Computed values

1. initially bare TiN(100), then modified (added F: 11.2 per nm²), recoil ejection of TiF from the surface, kick along the outward normal to the group TiF as a whole, which has 5 Ti-N bonds to the surface and whose Ti lies 1.76 Å below the highest atom, 0.71 nm² cell at 0 K: RPBE on r2SCAN geometries (remark: not checked against measurements) frozen-geometry removal energy E_rem of neutral TiF 7.33 eV